Simulation summary

| Compound | Case | Theory | Remark | ¹⁷O NMR quadrupolar coupling parameter C_Q [MHz] |
|---|---|---|---|---|
| amorphous phase of InGaZnO4 (270 K/ps quench) | O atom (bonded to 2 In and 1 Zn at 1.88 to 2.07 Å), no defects, quench #8 | HSE06 on r2SCAN geometries | such values missed their lab check; a learned potential made the glass | 5.34 |